- MnMgTe$_{4}$ (P2$_{1}$/c, monoclinic): r2SCAN+rVV10 Mn 3d electron count per atom (filled states) 5.4, centroid of the occupied Mn 3d PDOS (E$_{VBM}$ = 0) -3.56 eV, Te 5s electron count per atom (filled states) 1.9, centroid of the occupied Te 5s PDOS (E$_{VBM}$ = 0) -11.63 eV, Te 5p electron count per atom (filled states) 4.6, centroid of the occupied Te 5p PDOS (E$_{VBM}$ = 0) -3.23 eV
- C$_{32}$H$_{34}$ (P$\bar{1}$, triclinic): r2SCAN+rVV10 C 2p electron count per atom (filled states) 3.1, centroid of the occupied C 2p PDOS (E$_{VBM}$ = 0) -4.56 eV, H 1s electron count per atom (filled states) 0.7, centroid of the occupied H 1s PDOS (E$_{VBM}$ = 0) -5.02 eV
- Y3As2P (P-3m1): DFT-r2SCAN Y 4d electron count per atom (filled states) 1.9, As 4s electron count per atom (filled states) 1.5, centre of gravity of the occupied As 4s states with respect to the Fermi energy -10.30 eV, As 4p electron count per atom (filled states) 4.0, centre of gravity of the occupied As 4p states with respect to the Fermi energy -2.19 eV, P 3p electron count per atom (filled states) 4.0
- C$_{12}$H$_{14}$IN$_{6}$O$_{2}$S (P$\bar{1}$, triclinic): r2SCAN+rVV10 C 2p electron count per atom (filled states) 2.5, centroid of the occupied C 2p PDOS (E$_{VBM}$ = 0) -5.88 eV, H 1s electron count per atom (filled states) 0.5, centroid of the occupied H 1s PDOS (E$_{VBM}$ = 0) -7.82 eV, O 2p electron count per atom (filled states) 4.8, centroid of the occupied O 2p PDOS (E$_{VBM}$ = 0) -4.83 eV
- La2NpN4 (Pbam): DFT-r2SCAN La 5d electron count per atom (filled states) 1.4, centroid of the occupied La 5d PDOS (E$_{VBM}$ = 0) -2.37 eV, La 4f electron count per atom (filled states) 0.2, centroid of the occupied La 4f PDOS (E$_{VBM}$ = 0) -1.78 eV, Np 6d electron count per atom (filled states) 1.9, centroid of the occupied Np 6d PDOS (E$_{VBM}$ = 0) -2.82 eV
- Ba$_{2}$BN$_{2}$F (Pnma, orthorhombic): DFT-r2SCAN Ba 5p electron count per atom (filled states) 5.9, centroid of the occupied Ba 5p PDOS (E$_{VBM}$ = 0) -11.80 eV, B 2p electron count per atom (filled states) 1.6, centroid of the occupied B 2p PDOS (E$_{VBM}$ = 0) -2.62 eV, N 2p electron count per atom (filled states) 4.5, centroid of the occupied N 2p PDOS (E$_{VBM}$ = 0) -1.90 eV
- Pd$_{4}$Sr$_{3}$Ge$_{4}$ (I$\bar{4}$3m, cubic): DFT-r2SCAN Pd 4d electron count per atom (filled states) 9.3, centre of gravity of the occupied Pd 4d states with respect to the Fermi energy -3.58 eV, Ge 4s electron count per atom (filled states) 1.6, centre of gravity of the occupied Ge 4s states with respect to the Fermi energy -8.75 eV, Ge 4p electron count per atom (filled states) 3.2, centre of gravity of the occupied Ge 4p states with respect to the Fermi energy -2.70 eV
- GaAu$_{6}$Zr (C2/m, monoclinic): DFT-r2SCAN Zr 4d electron count per atom (filled states) 3.1, centre of gravity of the occupied Zr 4d states with respect to the Fermi energy -3.27 eV, Au 5d electron count per atom (filled states) 9.6, centre of gravity of the occupied Au 5d states with respect to the Fermi energy -5.01 eV, Ga 4s electron count per atom (filled states) 1.5, centre of gravity of the occupied Ga 4s states with respect to the Fermi energy -6.53 eV
- Sn$_{3}$Ni$_{12}$Te (P4/mmm, tetragonal): DFT-r2SCAN Ni 3d electron count per atom (filled states) 8.9, centre of gravity of the occupied Ni 3d states with respect to the Fermi energy -1.90 eV, Sn 5s electron count per atom (filled states) 1.5, centre of gravity of the occupied Sn 5s states with respect to the Fermi energy -8.70 eV, Sn 5p electron count per atom (filled states) 2.9, centre of gravity of the occupied Sn 5p states with respect to the Fermi energy -4.67 eV
- Bi$_{6}$PdIr (R$\bar{3}$, rhombohedral): r2SCAN+rVV10 Ir 5d electron count per atom (filled states) 8.2, centre of gravity of the occupied Ir 5d states with respect to the Fermi energy -2.60 eV, Pd 4d electron count per atom (filled states) 9.3, centre of gravity of the occupied Pd 4d states with respect to the Fermi energy -3.23 eV, Bi 6s electron count per atom (filled states) 1.9, centre of gravity of the occupied Bi 6s states with respect to the Fermi energy -10.90 eV
- IrMo (P4/mmm, tetragonal): DFT-r2SCAN Mo 4d electron count per atom (filled states) 5.2, centre of gravity of the occupied Mo 4d states with respect to the Fermi energy -3.06 eV, Ir 5d electron count per atom (filled states) 7.8, centre of gravity of the occupied Ir 5d states with respect to the Fermi energy -3.58 eV
- TlZr (P4/mmm, tetragonal): DFT-r2SCAN Zr 4d electron count per atom (filled states) 3.1, centre of gravity of the occupied Zr 4d states with respect to the Fermi energy -1.53 eV, Tl 6s electron count per atom (filled states) 1.2, centre of gravity of the occupied Tl 6s states with respect to the Fermi energy -7.20 eV, Tl 6p electron count per atom (filled states) 2.2, centre of gravity of the occupied Tl 6p states with respect to the Fermi energy -2.77 eV
- ordered Mg$_{0.5}$Cd$_{0.5}$Te$_{0.5}$Se$_{0.5}$ (Cc, monoclinic): r2SCAN+rVV10 Cd 4d electron count per atom (filled states) 10, centroid of the occupied Cd 4d PDOS (E$_{VBM}$ = 0) -7.85 eV, Te 5s electron count per atom (filled states) 1.9, centroid of the occupied Te 5s PDOS (E$_{VBM}$ = 0) -10.27 eV, Te 5p electron count per atom (filled states) 5.2, centroid of the occupied Te 5p PDOS (E$_{VBM}$ = 0) -1.49 eV
- CsCuS$_{2}$O$_{8}$ (P$\bar{1}$, triclinic): DFT-r2SCAN O 2p electron count per atom (filled states) 4.8, centroid of the occupied O 2p PDOS (E$_{VBM}$ = 0) -2.83 eV
- FePt9In2 (P4/mmm): DFT-r2SCAN Fe 3d electron count per atom (filled states) 6.3, centre of gravity of the occupied Fe 3d states with respect to the Fermi energy -4.22 eV, Pt 5d electron count per atom (filled states) 9.0, centre of gravity of the occupied Pt 5d states with respect to the Fermi energy -3.30 eV, In 5s electron count per atom (filled states) 1.2, centre of gravity of the occupied In 5s states with respect to the Fermi energy -6.45 eV
- BaSbP (P2$_{1}$/m, monoclinic): r2SCAN+rVV10 P 3p electron count per atom (filled states) 4.1, centre of gravity of the occupied P 3p states with respect to the Fermi energy -3.00 eV
- CrPbCsCl$_{6}$ (P312, trigonal): r2SCAN+U+rVV10 Cs 5p electron count per atom (filled states) 6.0, centroid of the occupied Cs 5p PDOS (E$_{VBM}$ = 0) -6.56 eV, Pb 6s electron count per atom (filled states) 2.0, centroid of the occupied Pb 6s PDOS (E$_{VBM}$ = 0) -5.78 eV, Pb 6p electron count per atom (filled states) 1.2, Cr 3d electron count per atom (filled states) 4.4
- Sn$_{2}$Al$_{3}$ZnY$_{3}$ (P$\bar{6}$2m, hexagonal): DFT-r2SCAN Y 4d electron count per atom (filled states) 2.3, centre of gravity of the occupied Y 4d states with respect to the Fermi energy -2.33 eV, Zn 3d electron count per atom (filled states) 9.9, centre of gravity of the occupied Zn 3d states with respect to the Fermi energy -8.04 eV, Al 3p electron count per atom (filled states) 2.3, centre of gravity of the occupied Al 3p states with respect to the Fermi energy -3.42 eV
- Ga$_{4}$NiHf (Cmcm, orthorhombic): DFT-r2SCAN Hf 5d electron count per atom (filled states) 3.1, centre of gravity of the occupied Hf 5d states with respect to the Fermi energy -2.98 eV, Ni 3d electron count per atom (filled states) 8.9, centre of gravity of the occupied Ni 3d states with respect to the Fermi energy -2.82 eV, Ga 4s electron count per atom (filled states) 1.0, centre of gravity of the occupied Ga 4s states with respect to the Fermi energy -7.29 eV
- TaNpLa$_{2}$N$_{6}$ (P2$_{1}$/c, monoclinic): DFT-r2SCAN La 5d electron count per atom (filled states) 1.3, centroid of the occupied La 5d PDOS (E$_{VBM}$ = 0) -2.79 eV, La 4f electron count per atom (filled states) 0.2, centroid of the occupied La 4f PDOS (E$_{VBM}$ = 0) -1.79 eV, Np 6d electron count per atom (filled states) 1.9, centroid of the occupied Np 6d PDOS (E$_{VBM}$ = 0) -3.53 eV
- Pt$_{4}$YLa (F$\bar{4}$3m, cubic): DFT-r2SCAN Pt 5d electron count per atom (filled states) 8.9, centre of gravity of the occupied Pt 5d states with respect to the Fermi energy -3.60 eV
- GaMnSm$_{3}$S$_{7}$ (P6$_{3}$, hexagonal): DFT-r2SCAN Sm 5d electron count per atom (filled states) 1.8, Mn 3d electron count per atom (filled states) 5.3, centroid of the occupied Mn 3d PDOS (E$_{VBM}$ = 0) -2.71 eV, Ga 4s electron count per atom (filled states) 0.9, centroid of the occupied Ga 4s PDOS (E$_{VBM}$ = 0) -8.18 eV, Ga 4p electron count per atom (filled states) 1.7
- In$_{6}$Ni$_{6}$Ca (Immm, orthorhombic): DFT-r2SCAN Ni 3d electron count per atom (filled states) 8.9, centre of gravity of the occupied Ni 3d states with respect to the Fermi energy -1.69 eV, In 5s electron count per atom (filled states) 1.2, centre of gravity of the occupied In 5s states with respect to the Fermi energy -5.86 eV, In 5p electron count per atom (filled states) 2.3, centre of gravity of the occupied In 5p states with respect to the Fermi energy -3.48 eV
- InSc (P4/mmm, tetragonal): DFT-r2SCAN Sc 3d electron count per atom (filled states) 1.9, centre of gravity of the occupied Sc 3d states with respect to the Fermi energy -1.44 eV, In 5s electron count per atom (filled states) 1.1, centre of gravity of the occupied In 5s states with respect to the Fermi energy -5.93 eV, In 5p electron count per atom (filled states) 2.5, centre of gravity of the occupied In 5p states with respect to the Fermi energy -2.56 eV